crystal, space group, system, theory, remark, result
CuInLa2Si2, P-6m2, -, r2SCAN, doubtful: two programs disagree under PBEsol, "resistivity times mean free path, ρλ (along c) 112.1 10⁻¹⁶ Ω m²"
lanthanum oxyselenide, I4/mmm, (001) plane strained biaxially by -0.5%, r2SCAN, -, lowest optical phonon at the zone centre (negative if imaginary) 69.98 cm⁻¹; mean lattice thermal conductivity at 300 K 9.408 W/(m K); lattice thermal conductivity across the c axis at 300 K 11.67 W/(m K); lattice thermal conductivity along the c axis at 300 K 4.889 W/(m K); mean lattice thermal conductivity at 300 K with a single isotope of each element 9.605 W/(m K)
RuYK2O6, Fm-3m, -, PET-OMAD-S (machine-learned potential), -, volume 13.7 Å³/atom
ordered Sn0.3Ge0.6Si0.1, R3m, -, PBEsol, -, volume 25.9 Å³/atom
Th4Si3GeSe4, C2/m, -, r2SCAN, -, density of states within about 0.4 eV of the Fermi level 0.180 states/eV per atom; highest zone-centre vibration of the computed cell 308.8 cm⁻¹
Zn4CuAu, C2/m, -, r2SCAN, -, lattice constant a 4.608 Å; lattice constant b 8.289 Å; lattice constant c 4.577 Å; density 10.29 g/cm³; mean distance to the nearest neighbour 2.657 Å; β of the conventional cell 105.4 °
ordered Mg0.8Zn0.2S0.6Se0.4, Cm, -, r2SCAN, -, electron effective mass 0.24 m_e
indium(I) selenide, P-3m1, -, HSE03, -, volume 28.2 Å³/atom
In3CuSb2S2, P-4m2, -, TM, -, volume 27.0 Å³/atom
CuBiO4, I-4, -, r2SCAN, doubtful: two programs disagree under PBEsol, formation energy -0.50 eV/atom
CdSbI, P21/m, -, optB88-vdW, -, formation energy -0.49 eV/atom
Pb4Be2S3Se3, C2/m, -, rVV10, -, hole mass (harmonic mean over directions) 0.376 m_e